Calculated properties

formula; symmetry; functional; result
Rb3Bi(AsO4)2; P-3m1, trigonal; r2SCAN; ΔE(VB1–VB2) 0.40 eV
Np2NCl3; C2/m, monoclinic; r2SCAN+U; "average Bader volume of Np 20.8 Å³; average Bader volume of N 16.3 Å³; average Bader volume of Cl 30.1 Å³"
intermetallic FeCu5Al2; P4/mmm, tetragonal; r2SCAN; "plasma frequency 6.59 eV; Fermi velocity vF (rms) 7.75 ×10⁵ m/s; ρλ 10.3 ×10⁻¹⁶ Ω m²; min. plasma freq. 6.10 eV; maximum plasma frequency 6.82 eV; ρλ along the most favorable axis 9.16 ×10⁻¹⁶ Ω m²"
tantalum vanadium oxide (TaVO5); Pnma, orthorhombic; HSE06; calculated electronic band gap 3.56 eV
intermetallic VRhPdZn; P4mm, tetragonal; r2SCAN; (ρλ)_max (worst transport axis) 21.9 ×10⁻¹⁶ Ω m²
intermetallic Sr2Pd3Al9; C2/c, monoclinic; r2SCAN; "Sr-4d N(EF) per eV per Sr atom 0.33; Pd-4d N(EF) per eV per Pd atom 0.071; Al-3p N(EF) per eV per Al atom 0.14"
intermetallic TiVTc2; Fm-3m, cubic; r2SCAN; "optical absorption per unit volume of a small spherical particle in water between 400 and 700 nm 8.4 μm²/μm³; optical absorption per unit volume of a small spherical particle in water between 700 and 1350 nm 3.8 μm²/μm³"
silver indium selenide (AgInSe2); R3m, rhombohedral; r2SCAN+rVV10; "interband part of Im ε(ω) at a photon energy of 3 eV 4.1; interband part of Im ε(ω) at a photon energy of 5 eV 8.7"
lanthanum platinum copper germanide (La2PtCuGe2); P-6m2, hexagonal; r2SCAN; (ρλ)_max (worst transport axis) 167 ×10⁻¹⁶ Ω m²
Sr5N2S2; C2/m, monoclinic; r2SCAN + SOC; "energy separation of the spin-split valence bands 0.00 meV; k-linear spin-splitting coefficient of the valence band 0.00 eV Å; spin splitting ΔCB 0.00 meV; spin-splitting coefficient α for conduction electrons 0.00 eV Å"
titanium zinc nitride (Ti2ZnN); Cmcm, orthorhombic; r2SCAN; "Ti-3d N(EF) per eV per Ti atom 0.91; Zn-3d N(EF) per eV per Zn atom 0.020; N-2p N(EF) per eV per N atom 0.047"
Ba2CuGa3Sn4; P-4m2; r2SCAN; "interband part of Im ε(ω) at a photon energy of 3 eV 16; interband part of Im ε(ω) at a photon energy of 5 eV 5.8"
Sr4AuBi2Sb2; C2/m; r2SCAN+rVV10; "Bi quadrupolar coupling constant CQ (absolute value) 844 MHz; maximum bismuth nuclear quadrupole resonance (NQR) frequency 129 MHz; electric field gradient Vzz at Sb 21.4 ×10²¹ V/m²; asymmetry parameter η of the Sb EFG tensor 0.10; Sb quadrupolar coupling constant CQ (absolute value) 281 MHz; maximum antimony nuclear quadrupole resonance (NQR) frequency 84.0 MHz"
double perovskite Ca2ScTaO6; -; HSE06; calculated electronic band gap 5.46 eV
vanadium iron germanide (VFe6Ge); P4/mmm, tetragonal; r2SCAN; bulk modulus B0 137 GPa
cobalt manganese sulfide (Co2MnS4); P4_122, tetragonal; r2SCAN; "(ρλ)_max (worst transport axis) 47.3 ×10⁻¹⁶ Ω m²; transport spin polarisation 99 %"
Ba5Si2Te; I4/mcm, tetragonal; r2SCAN; bulk modulus B0 25 GPa
Li2NiSi3; P63/mmc; r2SCAN; "NN Ni–Si separation 2.36 Å; NN Li–Si separation 2.72 Å"
HgCdGe2O6; C2/c, monoclinic; r2SCAN + SOC; "energy separation of the spin-split valence bands 0.00 meV; k-linear spin-splitting coefficient of the valence band 0.00 eV Å; spin splitting ΔCB 0.00 meV; spin-splitting coefficient α for conduction electrons 0.00 eV Å"
yttrium nickel palladium carbide (Y2NiPdC); P4/mmm, tetragonal; r2SCAN; E_f -0.61 eV/atom
copper protactinium sulfide (CuPaS3); Cmcm, orthorhombic; r2SCAN; "conduction-band density-of-states effective mass 20 m0; conduction-band effective DOS at room temperature 2.3e+21 per cm³; energy separation to the next conduction band 0.00 eV; effective mass (holes) 0.33 m0; density-of-states mass md* for holes 0.44 m0; valence-band effective DOS at room temperature 7.2e+18 per cm³"
CaHf(PO4)2; Pnma, orthorhombic; r2SCAN; E_f -3.08 eV/atom
ScZr5Ru4; P4/mmm; r2SCAN; "interband part of Im ε(ω) at a photon energy of 0.5 eV 70; interband part of Im ε(ω) at a photon energy of 0.75 eV 47; interband part of Im ε(ω) at a photon energy of 1 eV 35; interband part of Im ε(ω) at a photon energy of 1.25 eV 29; interband part of Im ε(ω) at a photon energy of 1.5 eV 28; interband part of Im ε(ω) at a photon energy of 2 eV 25"
Ba6Sb3IBr2; C2/m; r2SCAN+rVV10; "electric field gradient Vzz at I -7.33 ×10²¹ V/m²; asymmetry parameter η of the I EFG tensor 0.18; I quadrupolar coupling constant CQ (absolute value) 122 MHz; maximum iodine nuclear quadrupole resonance (NQR) frequency 36.3 MHz; electric field gradient Vzz at Br -3.94 ×10²¹ V/m²; asymmetry parameter η of the Br EFG tensor 0.11"